{"compound": "rock-salt LaSb", "method": "BLYP", "DOS within ~0.2 eV of E_F [states/eV per atom]": 0.082, "structural energy difference relative to the P4/mmm form [meV/atom]": -372.5}
{"compound": "VTiNbS6", "space_group": "Cm", "method": "LDA", "remark": "doubtful: the smearing may have much effect on the result", "DOS within ~0.2 eV of E_F [states/eV per atom]": 0.866, "spin polarisation in the vicinity of the Fermi level [%]": 1.58, "largest local spin magnetic moment μ_spin [Bohr magnetons]": 0.334}
{"compound": "FeIrPtGa", "space_group": "F-43m", "system": "on the lattice of FeIrNiGa", "method": "r2SCAN+rVV10", "DOS within ~0.2 eV of E_F [states/eV per atom]": 0.677, "avg. Fermi velocity v_F [10⁵ m/s]": 2.953, "spin polarisation in the vicinity of the Fermi level [%]": -59.39, "largest local spin magnetic moment μ_spin [Bohr magnetons]": 3.185}
{"compound": "ZrNbCoSi₂", "space_group": "I-4m2, No. 119", "method": "rSCAN", "DOS within ~0.2 eV of E_F [states/eV per atom]": 0.540, "spin polarisation in the vicinity of the Fermi level [%]": 3.43, "largest local spin magnetic moment μ_spin [Bohr magnetons]": 1.538}
{"compound": "TeI4", "space_group": "I41/amd", "system": "+0.75% uniaxial strain along [001]", "method": "LDA", "m_e* [m0]": 1.18}
{"compound": "Pb₃CdSeTe₃", "space_group": "Cm, No. 8", "system": "(001) in-plane biaxial strain of +2%", "method": "PBEsol", "remark": "doubtful", "hole effective mass m_h* harmonically averaged over directions [m0]": 0.207}
{"compound": "Ba4AgAu2Bi", "space_group": "R3m", "system": "R3m order with 25% unlike pairs", "method": "PBEsol", "E_f [eV per atom]": -0.63}
{"compound": "Nb₂IrAl₃", "space_group": "P6₃/mmc, No. 194", "method": "PBEsol", "computed electronic band gap [eV]": 0.00}
{"compound": "C₇H₇ClO₄", "space_group": "P-1, No. 2", "system": "(010) in-plane biaxial strain of +3%", "method": "rVV10", "remark": "doubtful", "m_e* [m0]": 6.16}
{"compound": "LiSr2CuO4", "space_group": "P4/mmm", "method": "MACE-MPA-0 (machine-learned potential)", "bulk modulus B [GPa]": 97}
{"compound": "TiMoS₂Te₂", "space_group": "P-6m2, No. 187", "system": "(0001) in-plane biaxial strain of +2.25%", "method": "r2SCAN+rVV10", "total magnetic moment per atom [μB/atom]": 0.03}
{"compound": "Mo₃Cr₂", "space_group": "P4/mmm, No. 123", "method": "PET-OMat-S (machine-learned potential)", "E_f [eV per atom]": 0.06}
{"compound": "Rb2CaMgSb2", "space_group": "P-4m2", "system": "-1% uniaxial strain along [001]", "method": "PBEsol", "computed electronic band gap [eV]": 1.23}
{"compound": "Pb5SnZnS7", "space_group": "R3m", "method": "PBEsol", "E_f [eV per atom]": -0.50}
{"compound": "HgCd₂S₂Se", "space_group": "R3m, No. 160", "method": "EV93", "hole effective mass m_h* harmonically averaged over directions [m0]": 0.249}
{"compound": "Na₂LaScTe₄", "space_group": "P2/m, No. 10", "method": "PET-OMat-S (machine-learned potential)", "bulk modulus B [GPa]": 29}
{"compound": "NiFe3O6", "space_group": "Cmmm", "system": "-1.5% uniaxial strain along [001]", "method": "r2SCAN", "lattice parameter a [angstrom]": 7.283, "b-axis lattice constant [angstrom]": 9.659, "lattice constant c [angstrom]": 2.898, "density ρ [g/cm³]": 5.250, "mean nearest-neighbor separation [angstrom]": 1.859, "shortest Fe–neighbor distance in the first coordination shell [angstrom]": 1.782}
{"compound": "Ta₂ReS₃Se₃", "space_group": "Cm, No. 8", "method": "rVV10", "E_f [eV per atom]": -0.82}
{"compound": "Zr3CP", "space_group": "Cmcm", "method": "r2SCAN", "density ρ [g/cm³]": 6.313, "mean nearest-neighbor separation [angstrom]": 2.376, "lattice parameter a [angstrom]": 3.478, "b-axis lattice constant [angstrom]": 11.05, "lattice constant c [angstrom]": 8.672, "⟨d⟩ from the Zr site to its 2 NNs [angstrom]": 2.314}
{"compound": "ordered In₀.₁Ga₀.₁Al₀.₈As₀.₄P₀.₆", "space_group": "Pm, No. 6", "method": "PET-OMAD-S (machine-learned potential)", "mean atomic volume [Å3/atom]": 21.8}
{"compound": "CO₂", "space_group": "P4₂/mnm, No. 136", "system": "at 2 GPa", "method": "HSE06", "computed minimum direct band gap [eV]": 9.232}
{"compound": "TiNbN₂", "space_group": "R-3m, No. 166", "system": "at the lattice parameters of TiVN₂", "method": "SCAN", "DOS within ~0.2 eV of E_F [states/eV per atom]": 0.354, "avg. Fermi velocity v_F [10⁵ m/s]": 8.113}
{"compound": "Ti₂Pd₄Ni₂B", "space_group": "I4/mmm, No. 139", "method": "PBEsol", "total magnetic moment per atom [μB/atom]": 0.27}
{"compound": "Ru₂AgCu₃", "space_group": "Amm2, No. 38", "system": "uniaxial [001] strain of +1.5%", "method": "PET-OMat-S (machine-learned potential)", "E_strained − E_unstrained [meV/atom]": 1.133, "uniaxial stress (+ tensile, − compressive) [GPa]": 1.771}